Computed values

## the gas-phase reaction VCl → V + Cl
ωB97M(2)//PBE0-D3(BJ) results
remark: a ground state's spin is unsure
bond-breaking enthalpy at 298 K: 413.8 kJ mol⁻¹

## the gas-phase reaction SnMeCl3 → SnCl3 + Me
r2SCAN-D4//PBE0-D3(BJ) results
bond-breaking enthalpy at 298 K: 256.4 kJ mol⁻¹